Computed values

Task: estimate the r2SCAN result for tetragonal Au4CeZn2 [I4/mmm, no. 139].
Answer: mass density 13.41 g/cc, decomposition energy (negative if stable) -15 meV atom⁻¹, crystal binding energy relative to isolated atoms 3.49 eV/atom and DOS at E<sub>F</sub> 0.46 per eV per atom

Task: estimate the r2SCAN+U+rVV10 result for Ge<sub>2</sub>Te<sub>3</sub> [P-31m, #162].
Answer: mass density 5.95 g/cc, decomposition energy (negative if stable) 19 meV atom⁻¹ and DOS at E<sub>F</sub> 0.39 per eV per atom

Task: estimate the r2SCAN result for Ti<sub>3</sub>W<sub>2</sub>MoB<sub>4</sub> [Amm2, #38].
Answer: mass density 9.56 g/cc, decomposition energy (negative if stable) 41 meV atom⁻¹, crystal binding energy relative to isolated atoms 6.72 eV/atom and DOS at E<sub>F</sub> 0.32 per eV per atom

Task: estimate the r2SCAN result for Zr<sub>4</sub>NbN<sub>4</sub> [I4/m, #87].
Answer: mass density 7.29 g/cc, decomposition energy (negative if stable) 56 meV atom⁻¹, crystal binding energy relative to isolated atoms 7.05 eV/atom and DOS at E<sub>F</sub> 0.33 per eV per atom

Task: estimate the r2SCAN result for Ca<sub>2</sub>HgZnS<sub>4</sub> [I-42m, #121].
Answer: mass density 3.72 g/cc, decomposition energy (negative if stable) 216 meV atom⁻¹ and crystal binding energy relative to isolated atoms 3.55 eV/atom

Task: estimate the r2SCAN result for CaGa<sub>10</sub>O<sub>16</sub> [R3m, #160].
Answer: mass density 5.67 g/cc, decomposition energy (negative if stable) 52 meV atom⁻¹ and crystal binding energy relative to isolated atoms 4.94 eV/atom

Q: What does r2SCAN+D4 give for orthorhombic zinc silicon nitride [Pna2<sub>1</sub>, #33]?
A: The mass density is 4.95 g/cc and the decomposition energy (negative if stable) is -213 meV atom⁻¹.

Task: estimate the r2SCAN+U result for Mg<sub>14</sub>FeVO<sub>16</sub> [Pmmm, #47].
Answer: mass density 3.87 g/cc and decomposition energy (negative if stable) 31 meV atom⁻¹

Q: What does r2SCAN give for SmAg2Zn3 [P6/mmm]?
A: The mass density is 8.52 g/cc, the decomposition energy (negative if stable) is 1 meV atom⁻¹ and the DOS at E<sub>F</sub> is 0.45 per eV per atom.

Task: estimate the r2SCAN result for Sc<sub>5</sub>O<sub>6</sub> [C2/m, #12].
Answer: mass density 4.19 g/cc, decomposition energy (negative if stable) 82 meV atom⁻¹, crystal binding energy relative to isolated atoms 6.81 eV/atom and DOS at E<sub>F</sub> 0.36 per eV per atom

Task: estimate the r2SCAN+rVV10 result for ordered ScSe<sub>0.75</sub>S<sub>0.25</sub> [Cmmm, #65].
Answer: mass density 4.77 g/cc, decomposition energy (negative if stable) 36 meV atom⁻¹, crystal binding energy relative to isolated atoms 5.41 eV/atom and DOS at E<sub>F</sub> 0.49 per eV per atom

Task: estimate the r2SCAN+rVV10 result for KSmS<sub>2</sub> [R-3m, #166].
Answer: mass density 3.96 g/cc and decomposition energy (negative if stable) -178 meV atom⁻¹

Task: estimate the LDA result for Sc<sub>7</sub>PS<sub>5</sub> [Cmcm, #63].
Answer: mass density 3.80 g/cc, decomposition energy (negative if stable) 13 meV atom⁻¹ and DOS at E<sub>F</sub> 0.63 per eV per atom

Q: What does rev-vdW-DF2 give for Ga<sub>5</sub>As<sub>3</sub>Te<sub>3</sub> [Cm, #8]?
A: The mass density is 5.37 g/cc and the decomposition energy (negative if stable) is 17 meV atom⁻¹.

Q: What does r2SCAN give for Y<sub>2</sub>Ga<sub>3</sub> [I4/mmm, #139]?
A: The mass density is 5.98 g/cc, the decomposition energy (negative if stable) is 284 meV atom⁻¹, the crystal binding energy relative to isolated atoms is 3.84 eV/atom and the DOS at E<sub>F</sub> is 0.46 per eV per atom.

Q: What does r2SCAN+rVV10 give for Sc2S3 [Fddd]?
A: The mass density is 2.94 g/cc, the decomposition energy (negative if stable) is -112 meV atom⁻¹ and the crystal binding energy relative to isolated atoms is 5.75 eV/atom.
Experiment gives it a density of 2.91 g/cm³ and a cohesive energy of 5.71 eV per atom (heats of formation).